First-principles data

Compound	Space group	Case	measured	Theory	Calculated maximum gap around the Fermi energy [eV]	Calculated energy gap between occupied and unoccupied states [eV]
orthorhombic ordered Rb0.8K0.2F	Immm	-	-	sX-LDA	7.603	7.603
NaCl-type CdSe	-	Cu at the Cd position, 1 of 16 replaced	undoped CdSe (P63mc): band gap = 1.7 eV (300 K)	HSE06	0.261	0.000